{"formula": "YAuTi2O6", "sg": "Pmn21, no. 31", "xc": "HSE06", "calculated bandgap energy [eV]": 2.5}
{"formula": "zinc-blende ZnTe", "case": "(1 1 0) slab, film thickness 6.6 Å", "lab value": "bulk ZnTe (F-43m): band gap = 2.28 eV (298 K)", "xc": "PBE0@PBE", "calculated E_g^dir [eV]": 3.295}